Calculated properties

compound	symmetry	system	functional	remark	result
Ta3RuSe8	Cm	Bi substituting for Se (site 3 of 4), 1 in 16	r2SCAN+rVV10	-	cell length a 6.733 Å; cell length b 26.62 Å; lattice constant c 3.443 Å; average bond length at the dopant site (3 nearest neighbors) 2.987 Å; relative change in volume per atom 2.748 %
GaInCu$_6$	No. 187	$\mathrm{In_{Cu}}^{0}$ defect (site 1 of 2), 24-atom cell	r2SCAN+SOC	-	density of states within about 0.4 eV of the Fermi energy 0.286 states/eV per atom
RhGe4	P3121	In substituting for Ge (site 1 of 3), 1 in 24	DFT-r2SCAN	-	cell length a 6.219 Å; lattice constant c 7.880 Å; average bond length at the dopant site (9 nearest neighbors) 2.854 Å; relative change in volume per atom 0.934 %
HgPb$_5$Te$_6$	No. 12	$\mathrm{V_{Te}}^{0}$ defect (site 1 of 2), 36-atom cell, from the pure elements	DFT (LDA)	doubtful: it includes the strain energy of another functional's geometry	energy of formation 1.43 eV
Ir$_{12}$Hf$_3$Sc	No. 123	-	rev-vdW-DF2	-	density of states within about 0.4 eV of the Fermi energy 0.839 states/eV per atom
LaCrP2O8	P-3	neutral Cr-on-P antisite, 36-atom cell	DFT-r2SCAN	-	net magnetic moment of the simulation cell (spin only) 10 μB; largest on-site spin moment 2.513 μB
Al$_5$Ga$_2$Ca$_2$	No. 123	$\mathrm{Sn_{Ga}}$ defect, 1 in 8	TM	-	density of states within about 0.4 eV of the Fermi energy 0.336 states/eV per atom
NbTi$_2$CN$_2$ (110)	No. 107	8.6 Å film	r2SCAN+SOC	-	density of states within about 0.2 eV of the Fermi energy 0.379 states/eV per atom
AlPd$_6$La$_2$	-	(10$\bar{1}$0) surface slab, about 10 Å thick (on the ordered crystal's own axes), with Lu for the outermost La	mBEEF	-	calculated VBM–CBM gap 0.00 eV
TiTlCs$_2$Cl$_6$	No. 148	$\mathrm{Te_{Cl}}$ defect, 1 in 18	r2SCAN+D3(BJ)	-	calculated maximum gap around the Fermi energy 1.014 eV; calculated E$_{LUMO}$ − E$_{HOMO}$ 0.365 eV
layered hexagonal MoMgN$_2$	-	$\mathrm{Te_{Mo}}$ defect, 1 in 8	DFT (LDA)	-	substitution energy E$_{sub}$ 8.11 eV
SrCu2Se2	P-3m1	(11-20) surface, 4.1 Å film	DFT-r2SCAN	-	conduction band minimum below the vacuum level 2.30 eV
AuPt$_8$	No. 71	-	DFT-PBEsol	-	E$_{form}$ 0.02 eV/atom
HgZn5Se6	P1	neutral Zn vacancy (site 1 of 5), 24-atom cell, from the pure elements	r2SCAN+D3(BJ)-ATM	-	energy of formation 3.51 eV
Pt$_3$Ru$_4$ (110)	No. 139	3.8 Å film	DFT-HSE06	doubtful: it includes the strain energy of another functional's geometry	specific surface energy 2.75 J/m^2
Ge3SiC	Cm	-	r2SCAN-L	-	density of states within about 0.4 eV of the Fermi energy 0.046 states/eV per atom
ytterbium oxide bromide	No. 129	$\mathrm{I_{Br}}$ defect, 1 in 8	r2SCAN+D3(BJ)	doubtful	lattice constant c 8.581 Å
Zr8N3O2	C2/m	Sn substituting for Zr (next to 2 N and 2 O), 1 in 16	r2SCAN+SOC	-	density of states within about 0.4 eV of the Fermi energy 0.436 states/eV per atom
Zn$_5$Au$_2$Ir	No. 12	$\mathrm{Ir_{Zn}}^{0}$ defect (next to 4 Ir and 8 Zn), 32-atom cell	DFT-r2SCAN	-	average outward relaxation of the first-neighbor shell around the defect -0.007 Å; largest host-atom relaxation distance 0.110 Å
SnBePAs	No. 24	$\mathrm{Pb_{Sn}}$ defect, 1 in 10	DFT-r2SCAN	-	cell length a 5.515 Å; cell length b 5.518 Å; lattice constant c 11.11 Å; average bond length at the dopant site (4 nearest neighbors) 2.644 Å; relative change in volume per atom 0.469 %
Al$_4$Ni$_2$PtIr	No. 8	$\mathrm{Cu_{Ni}}$ defect (next to 8 Al, 4 Ir, 1 Ni and 1 Pt), 1 in 8	DFT-PBEsol	-	density of states within about 0.4 eV of the Fermi energy 0.413 states/eV per atom
TiNiCu4Al2	Pmmm	neutral Ni-on-Ti antisite, 32-atom cell	DFT-HSE06	-	density of states within about 0.4 eV of the Fermi energy 0.369 states/eV per atom
Ir$_2$TiCaGe	No. 119	-	DFT-PBEsol	-	density of states within about 0.2 eV of the Fermi energy 0.672 states/eV per atom; isotropic shear modulus μ (Hill approximation) 34.25 GPa; isotropic Young's modulus in the Voigt–Reuss–Hill (VRH) scheme 95.16 GPa; C11 159.0 GPa; C12 122.2 GPa; C13 129.0 GPa
Zn$_2$CuRu	No. 166	-	r2SCAN+D3(BJ)	doubtful	density of states within about 0.2 eV of the Fermi energy 0.468 states/eV per atom
ZnCd$_2$MgTe$_4$	No. 1	$\mathrm{Ag_{Mg}}$ defect, 1 in 4	DFT-r2SCAN	-	substitution energy E$_{sub}$ 2.52 eV
CuAl$_2$ (010)	No. 11	7.0 Å film	DFT-HSE06	doubtful	density of states within about 0.2 eV of the Fermi energy 0.228 states/eV per atom
Sn$_3$Ni$_2$IrLa$_3$	No. 157	$\mathrm{Ir_{La}}^{0}$ defect, 27-atom cell, from the pure elements	AM05	doubtful: it includes the strain energy of another functional's geometry	energy of formation 3.65 eV
Pd$_2$Li	No. 227	$\mathrm{Cu_{Li}}$ defect, 1 in 8	PET-OMat-S (machine-learned potential)	-	substitution energy E$_{sub}$ 1.56 eV
Mo$_3$NbSSe$_7$	No. 156	$\mathrm{V_{Mo}}^{0}$ defect (site 2 of 3), 36-atom cell	N12	-	density of states within about 0.4 eV of the Fermi energy 0.426 states/eV per atom
La$_2$Sr	No. 139	-	DFT-PBEsol	-	θ$_D$^el 154.6 K
Sc2InN3	C2/c	(010) surface, 4.8 Å film	GAM	-	work function φ 4.13 eV
VNbCSn (11$\bar{2}$0)	No. 187	4.7 Å film	DFT-r2SCAN	-	specific surface energy 1.97 J/m^2